| Formula | Symmetry | System | Functional | Remark | Result |
|---|---|---|---|---|---|
| a-InGaZnO (In:Ga:Zn = 3:2:1) | - | In atom (bonded to 5 O and 1 H; to 5 O without the defect; 2.15 Å from the defect) at an O vacancy holding one H (charge -1; as H on metal; the missing O was bonded to 1 In and 2 Ga; nearest metals Ga at 1.8 Å, In at 2.4 Å, Ga at 2.8 Å, In at 3.4 Å and Ga at 3.5 Å) | HSE06 on r2SCAN geometries | such values missed their lab check, which had only other elements; a learned potential made the glass; it may ionize in a larger cell; metals trap two of the electrons, and in HSE06 such forms are almost never as stable as charge +1 | ¹¹⁵In nuclear quadrupole coupling constant (C_Q) 241 MHz |
| an O vacancy with added N near the interface of amorphous HfO2 on amorphous SiO2 | - | 2.0 Å into the amorphous HfO2 from interface 1 | HSE06 hybrid DFT | one site in one model; a nearby site is lower; a lower state of another sort isn't counted; not checked against measurements | N binding energy at fixed charge state q = +1 (free-atom reference, positive = bound) 4.13 eV |
| monoclinic (P21/c) HfO2 with Y on 6.25% of the cation sites and P on 6.25% of the cation sites | - | stress-free, one quasi-random Hf28Y2P2O64 cell | HSE06 on r2SCAN+rVV10 geometries | not checked against measurements | calculated energy band gap (counting any defect levels) 5.51 eV |
| fluorinated monoclinic HfO2(-111), with 18.3 F per nm² | - | ligand transfer F* + TiCl4 → Cl* + TiFCl3, which hands Cl to a top Hf atom (originally bonded to 5 F and 3 O; already with 2 Cl in place of as many F; already 2.8 Å from its original site), 1.31 nm² cell | transition-state theory on ωB97M-V//r2SCAN+rVV10 | r2SCAN+rVV10 missed its lab check on barriers; a higher saddle may lie on the way; a ligand has nearly transferred in the adsorbed state; a lower path may exist; the barrier may be largely the molecule's release from another site; the starting surface has a lower form; the surface is metastable, as it has a lower form | base-10 logarithm of the forward rate constant in s⁻¹ at 150 °C, with the adsorbed state as the initial state -6.8; base-10 logarithm of the forward rate constant in s⁻¹ at 250 °C, with the adsorbed state as the initial state -3.2; base-10 logarithm of the forward rate constant in s⁻¹ at 350 °C, with the adsorbed state as the initial state -0.7 |
| I-doped wurtzite CdS (P6₃mc) with 6.25% of the S sites replaced by I (1.2×10²¹ cm⁻³) | - | without spin-orbit coupling, r2SCAN+rVV10 cell size and shape kept as before doping, periodically spaced neutral dopants | TASK on r2SCAN geometries | the same calculation in HSE06 missed its lab check | calculated E_g(charged) − E_g(neutral) for the undoped host with as many extra electrons in jellium -0.106 eV; optical band gap widening (undoped host, same electron concentration, jellium background) 1.230 eV; conductivity effective mass of the undoped host with an equal electron concentration in jellium 0.521 m₀; bare plasma frequency ω_p of the dopant-free host with equally many electrons in jellium 1.82 eV |
| single Au adatom on the Ir(100) surface | - | - | r2SCAN+rVV10 | this method missed its lab check on metal adatoms | adatom adsorption energy E_ads (gas-phase atom as zero, negative if bound) -4.162 eV |
| wurtzite gallium nitride | - | boron–lithium complex (BGa–LiGa), total spin moment of 0 μB in the 0 charge state and 1 μB in the -1 charge state | DD-r2SCAN | the same atoms are lower as another defect | ΔQ (0/-1) 4.75 amu^½ Å; maximum ionic displacement between the 0 and -1 charge states 0.64 angstrom |
| diamond cubic silicon | Fd-3m, cubic | gold–manganese complex (Au_{Si}–Mn_{i}), charge +1, spin 3/2, about C3v symmetry, nucleus: Mn with 9 Si at 2.51 to 2.77 Å and 1 Au at 2.57 Å, part of the defect and with the most spin | HSE06 hybrid DFT | may be spin-contaminated; sensitive to the k-mesh | Voronoi spin population of the atom 4.098 electrons; spin-up minus spin-down s occupation in the atom's PAW sphere 0.039 electrons; site-projected net spin of p character (PAW sphere) 0.029 electrons; d-orbital spin population in the atom's PAW sphere 3.919 electrons |
| 4H-silicon carbide | - | beryllium–magnesium complex (BeSi–MgSi), 4H polytype, charge -1, spin 1/2, on the hexagonal site of Si and the hexagonal site of Si, about C1 symmetry, nucleus: C with 1 Be at 1.78 Å, 2 Si at 1.86 Å and 1 Mg at 2.19 Å, 3.6 Å from the atom with the most spin | r2SCAN on HSE06 geometries | may be spin-contaminated; in a test radical the isotropic part was over 25% off the all-electron value | ¹³C isotropic hyperfine parameter a_iso 27.8 MHz; anisotropic ¹³C HFC A_aniso (A∥ = A_iso + 2A_aniso) 19.5 MHz |
| F adsorbed on clean Ru(10-10), coverage 13.1 nm⁻² | - | reaction HF(g) → F(surface) + 1/2 H2(g), periodic surface cell, 0.92 nm² in area | rev-vdW-DF2//r2SCAN+rVV10 | r2SCAN+rVV10 missed its lab check; r2SCAN+rVV10's magnetism here may be an artefact | ΔE_r averaged over coverage from 0 to this value -0.28 eV |
| the reaction Si3H8* → SiH3SiH2* + SiH3* on Co/Si-terminated CoSi(100) precovered with 1.3 iPr-amd per nm² | - | 1.56 nm² cell, iPr-amd: N,N'-diisopropylacetamidinate | optB88-vdW//rev-vdW-DF2 | not checked against measurements; an adsorbate has partly split; an adsorbed state may be short-lived; it may split as it lands | Δ_rE for separately adsorbed species -0.73 eV |
| fluorinated α-phase Al2O3(0001) with 10.2 F per square nanometre | - | reaction Al(dmae)3* → Al vacancy + Al(dmae)3(g) (dmae = 2-dimethylaminoethoxide) at a top Al atom (originally bonded to 3 F and 3 O), with surface reconstruction, 1.37 nm² surface cell | rev-vdW-DF2//r2SCAN+rVV10 | not checked against measurements; the surface has many rebuilt forms, and lower ones may exist | etch product desorption energy 6.47 eV |